We ran HSE on the (010) surface of Ga2AlP3 (Cc) (5.8 Å film) and found that its ionization energy is 5.95 eV.